{"formula": "lanthanum lutetium aluminum oxide (La₂LuAlO₆)", "sg": "No. 12", "case": "-1.2% [010] uniaxial strain", "xc": "GGA-PBEsol", "hole eff. mass (directional harmonic avg.) [m_e]": 1.305, "energy relative to the unstrained structure [meV per atom]": 1.333, "σ (uniaxial, tension positive) [GPa]": -2.656}
{"formula": "ordered ZnS₀.₅Se₀.₅", "sg": "No. 156", "case": "-3% (0001) biaxial strain", "xc": "GGA-PBEsol", "hole eff. mass (directional harmonic avg.) [m_e]": 0.354, "energy relative to the unstrained structure [meV per atom]": 18.02, "mean biaxial stress (tension positive) [GPa]": -4.633}
{"formula": "Mg4SSeTe2", "sg": "Pm", "xc": "GGA-PBEsol", "remark": "doubtful", "hole eff. mass (directional harmonic avg.) [m_e]": 0.467}
{"formula": "HfZrSeS₃O₂", "case": "freestanding sheet", "xc": "GGA-PBEsol", "hole eff. mass (directional harmonic avg.) [m_e]": 0.344}
{"formula": "trigonal tellurium", "case": "(0001) biaxial strain, ε∥ = +2%, ε⊥ = 0", "xc": "GGA-PBE", "remark": "doubtful: the gap is so narrow that the bands may be inverted", "hole eff. mass (directional harmonic avg.) [m_e]": 0.142, "observed": "unstrained Te (P3121): hole mass = 0.19 m_e"}
{"formula": "GaAl₅P₂Sb₄", "sg": "No. 8", "case": "+1.5% [010] uniaxial strain", "xc": "GGA-PBEsol", "hole eff. mass (directional harmonic avg.) [m_e]": 0.234, "energy relative to the unstrained structure [meV per atom]": 1.579, "σ (uniaxial, tension positive) [GPa]": 1.308}
{"formula": "tin hafnium oxide (SnHfO₃)", "sg": "No. 148", "case": "-3% (0001) biaxial strain", "xc": "rev-vdW-DF2", "hole eff. mass (directional harmonic avg.) [m_e]": 0.522, "energy relative to the unstrained structure [meV per atom]": 20.64, "mean biaxial stress (tension positive) [GPa]": -6.381}
{"formula": "bismuth oxide iodide (BiOI)", "sg": "No. 62", "xc": "DFT-LDA", "hole eff. mass (directional harmonic avg.) [m_e]": 0.743}
{"formula": "cubic BTO", "sg": "No. 221", "case": "+3% [001] uniaxial strain", "xc": "GGA-PBE", "remark": "doubtful", "hole eff. mass (directional harmonic avg.) [m_e]": 1.167}
{"formula": "ZrGeO4", "sg": "Pmn21", "xc": "PBE+U", "hole eff. mass (directional harmonic avg.) [m_e]": 1.827}
{"formula": "disilicon dinitride oxide (Si₂N₂O)", "sg": "No. 36", "case": "-1.2% [100] uniaxial strain", "xc": "GGA-PBE", "remark": "doubtful", "hole eff. mass (directional harmonic avg.) [m_e]": 2.635}
{"formula": "Ba₂NiB₆O₁₂", "sg": "No. 148", "xc": "GGA-PBEsol", "remark": "doubtful", "hole eff. mass (directional harmonic avg.) [m_e]": 6.855}
{"formula": "ordered Ge₀.₅Si₀.₅O₂", "sg": "No. 65", "case": "with the lattice vectors of SnSiO₄", "xc": "SCAN", "hole eff. mass (directional harmonic avg.) [m_e]": 1.425}
{"formula": "yttrium lutetium aluminum oxide (YLuAl₂O₆)", "sg": "No. 121", "xc": "GGA-PBE", "hole eff. mass (directional harmonic avg.) [m_e]": 1.002}
{"formula": "ordered MgI₀.₂₅Br₁.₇₅", "sg": "No. 8", "xc": "GGA-PBEsol", "hole eff. mass (directional harmonic avg.) [m_e]": 1.024}
{"formula": "germanium monosulfide (GeS)", "case": "freestanding sheet, -2.4% equibiaxial in-plane strain", "xc": "GGA-PBE", "hole eff. mass (directional harmonic avg.) [m_e]": 0.316, "energy relative to the unstrained structure [meV per atom]": 7.570, "avg. in-plane σ2D (tension > 0) [N/m]": -1.305}